First-principles data

- rhombohedral Ba2MgAu (R3m, rhombohedral): DFT (PBEsol) volume 40 Å³/atom
- hexagonal TiCuGa (P-62m, hexagonal): DFT (PBEsol) volume 14 Å³/atom
- rhombohedral La2CoAlO6 (R-3, rhombohedral): hybrid DFT (HSE06) volume 11 Å³/atom
- monoclinic PdPt3Si4 (Pm, monoclinic): DFT (r2SCAN) volume 15 Å³/atom